We ran r2SCAN+SOC on a neutral Mo-on-Nb antisite in NbW5Mo2 (I4/mmm) (32-atom cell) and found that its density of states within about 0.4 eV of the Fermi level is 0.416 states/eV per atom.
We ran PBEsol on BeZn4Te5 (I-4) and found that its energy of formation is -0.4 eV/atom.